* 4H-SiC, S$_{\mathrm{C}}$ defect, 4H polytype, charge 0, Cs symmetry, atom: the defect's S, with 4 Si as neighbours: HSE06 at r2SCAN's lattice ω$_E$ (stiffest axis, all other atoms clamped) 417 cm-1